Calculated properties

Q: What does PBE+D3(BJ) give for AlBNSb in No. 25?
A: The formation energy per atom is 0.0 eV atom⁻¹.

Task: estimate the r2SCAN result for WSnS2Se2 in No. 8 (remark: doubtful: it includes the strain energy of another functional's geometry).
Answer: formation energy per atom -0.4 eV atom⁻¹

Task: estimate the PBE result for AlGaInP3 in No. 156.
Answer: formation energy per atom -0.4 eV atom⁻¹

Q: What does PBEsol give for CdBaAsF in No. 129?
A: The formation energy per atom is -2.0 eV atom⁻¹.

Q: What does r2SCAN+rVV10 give for MoCrO6 in No. 127 (remark: doubtful: it includes the strain energy of another functional's geometry)?
A: The formation energy per atom is -1.6 eV atom⁻¹.

Task: estimate the MACE-MPA-0 (machine-learned potential) result for Mo3Sb2 in No. 166.
Answer: formation energy per atom 0.2 eV atom⁻¹

Q: What does PBE+D3(BJ) give for Al2GaN3 in No. 186 (remark: doubtful: it includes the strain energy of another functional's geometry)?
A: The formation energy per atom is -1.2 eV atom⁻¹.

Q: What does r2SCAN give for cadmium diphosphide in No. 14?
A: The formation energy per atom is -0.2 eV atom⁻¹.

Task: estimate the r2SCAN result for ReO3-type tungstia (remark: doubtful: it includes the strain energy of another functional's geometry).
Answer: formation energy per atom -2.2 eV atom⁻¹
Experimentally, it has a formation enthalpy of -843 kJ/mol (ReO3 type).

Q: What does PBE+U give for Co2OF3 in Imma?
A: The formation energy per atom is -2.0 eV atom⁻¹.

Task: estimate the PBE result for W2CoNi in Pmmm.
Answer: formation energy per atom 0.0 eV atom⁻¹

Q: What does r2SCAN give for NaRbSe in No. 216?
A: The formation energy per atom is -1.2 eV atom⁻¹.